Calculated properties

Compound	Symmetry	Theory	Result
Ag2Ba4Rh	C2/m	r2SCAN	absorptive part of the interband relative permittivity at 0.5 eV 36; absorptive part of the interband relative permittivity at 0.75 eV 23; absorptive part of the interband relative permittivity at 1 eV 21; absorptive part of the interband relative permittivity at 1.25 eV 20; absorptive part of the interband relative permittivity at 1.5 eV 18; absorptive part of the interband relative permittivity at 2 eV 13
La5AuAl19	I4mm	r2SCAN	λ_dip (reflectance) 520 nm; dip reflectance 58 %
Ba2In2Sb2P	P-1	r²SCAN+rVV10	intraband plasma frequency 3.82 eV; rms Fermi velocity ⟨v_F²⟩^(1/2) 8.92 ×10⁵ m/s; bulk resistivity × electron mean free path 31.9 ×10⁻¹⁶ Ω m²; minimum plasma frequency 1.12 eV; largest principal plasma frequency 4.96 eV; resistivity × MFP along the best axis 19.2 ×10⁻¹⁶ Ω m²
Cu3LaSe3	R-3	r2SCAN	shear modulus of elasticity 18.3 GPa; Young's modulus (Y) 50.1 GPa; Poisson's coefficient ν 0.37; crystal density 6.34 g/cm^3; bulk modulus B 64.2 GPa; Ranganathan–Ostoja-Starzewski anisotropy index 5.3
IrMg2Sc	Cmcm	r2SCAN	44 component of the elastic stiffness tensor in Voigt notation 32.8 GPa; 55 component of the elastic stiffness tensor in Voigt notation 53.7 GPa; 66 component of the elastic stiffness tensor in Voigt notation 47.7 GPa
ScSnTa	P4/nmm	r2SCAN	R at λ = 450 nm 51 %; R at λ = 550 nm 49 %; R at λ = 633 nm 56 %; R at λ = 650 nm 56 %
Ir3Zn	Imm2	r2SCAN	resistivity × MFP, worst axis 20.7 ×10⁻¹⁶ Ω m²
Al6Fe5Ni	Cmmm	r2SCAN	average atomic basin volume of iron from Bader analysis 17.0 Å³; average atomic basin volume of nickel from Bader analysis 16.9 Å³; average atomic basin volume of aluminum from Bader analysis 8.2 Å³